First-principles data

We ran DFT-r2SCAN on Sc₂TaAlC₂ (space group P6₃/mmc, #194) and found that its formation energy from the elements is -0.72 eV/atom.
We ran DFT-r2SCAN on Rh4InSn3 (space group R3) and found that its formation energy from the elements is -0.45 eV/atom.
When La₂SnO (space group P3₁21, #152) is calculated with DFT-r2SCAN, the formation energy from the elements is -2.02 eV/atom.
We ran r²SCAN+rVV10 on BaPa₂Re₂N₈ (space group Pmma, #51) and found that its formation energy from the elements is -1.09 eV/atom.
When TlIr₃O₆ (space group Cmcm, #63) is calculated with DFT-r2SCAN, the formation energy from the elements is -0.72 eV/atom.
When ZrTaGa₄ (space group Pmma, #51) is calculated with DFT-r2SCAN, the formation energy from the elements is -0.39 eV/atom.
We ran DFT-r2SCAN on FeCo₂Ni₂ (space group P4/mmm, #123) and found that its formation energy from the elements is -0.07 eV/atom.
We ran DFT-r2SCAN on Ba25TiF54 (space group P1) and found that its formation energy from the elements is -4.12 eV/atom.
We ran r²SCAN+rVV10 on CsNbTe₃ (space group C222₁, #20) and found that its formation energy from the elements is -0.80 eV/atom.
We ran r²SCANh on AgBiCu₂₃As₇S₃₂ (space group P-42m, #111) and found that its formation energy from the elements is -0.30 eV/atom.
We ran r²SCAN+rVV10 on Ir₄Ge₃Sb₆Se₃ (space group R-3, #148) and found that its formation energy from the elements is -0.40 eV/atom.
We ran r²SCAN+rVV10 on In4SbAsP2 (space group Pc) and found that its formation energy from the elements is -0.29 eV/atom.
We ran DFT-r2SCAN on Bi₂PtO₄ (space group P4/ncc, #130) and found that its formation energy from the elements is -1.05 eV/atom.
When Sc₂BAs₃O₁₂ (space group P6₃/m, #176) is calculated with DFT-r2SCAN, the formation energy from the elements is -2.24 eV/atom.
When Ba3SiTeSe4 (space group P4/ncc) is calculated with DFT-r2SCAN, the formation energy from the elements is -1.76 eV/atom.
We ran DFT-r2SCAN on HfZrCN (space group P4/nmm) and found that its formation energy from the elements is -1.56 eV/atom.
When W₇N₈ (space group Cmmm, #65) is calculated with DFT-r2SCAN, the formation energy from the elements is -0.40 eV/atom.
When Mg24HgZn7O32 (space group P-42m) is calculated with HSEsol, the formation energy from the elements is -2.48 eV/atom.
We ran rev-vdW-DF2 on Y₃Ru₂In (space group Cmcm, #63) and found that its formation energy from the elements is -0.36 eV/atom.
We ran r²SCAN+rVV10 on AcSc₁₁Te₁₂ (space group P-31m, #162) (NM calculation) and found that its formation energy from the elements is -1.34 eV/atom.
When spinel Cd₂SiO₄ is calculated with r²SCAN+rVV10, the formation energy from the elements is -2.01 eV/atom.
When CsNi₁₀Sn₂Te₄ (space group P4/mmm, #123) is calculated with r²SCAN+rVV10, the formation energy from the elements is -0.29 eV/atom.
We ran DFT-r2SCAN on CaLuScZrS6 (space group C2) and found that its formation energy from the elements is -2.17 eV/atom.
When Ba₄IrO₆ (space group R-3c, #167) is calculated with r²SCAN+rVV10, the formation energy from the elements is -2.45 eV/atom.
When Li13Nb16O32 (space group P-3m1) is calculated with DFT-r2SCAN, the formation energy from the elements is -2.59 eV/atom.
When (C2H6)(S12) (space group R-3m) is calculated with r²SCAN+rVV10, the formation energy from the elements is -0.08 eV/atom.
When Ag₃Br₄ (space group R-3m, #166) is calculated with r²SCAN+rVV10, the formation energy from the elements is -0.36 eV/atom.
We ran DFT-r2SCAN on PbAl₂O₄ (space group Ama2, #40) and found that its formation energy from the elements is -2.73 eV/atom.
When NiAu₈ (space group I4/mmm, #139) is calculated with revTPSS, the formation energy from the elements is 0.04 eV/atom.
We ran r²SCAN+U on Cr₈PaTiSn₇As₇O₄₈ (space group C2, #5) and found that its formation energy from the elements is -2.02 eV/atom.
When Ga₃SnRu₄(BO₃)₈ (space group P-1, #2) is calculated with DFT-r2SCAN, the formation energy from the elements is -2.00 eV/atom.
We ran DFT-r2SCAN on Zr₃Cu₄Sn₄ (space group I-42m, #121) and found that its formation energy from the elements is -0.32 eV/atom.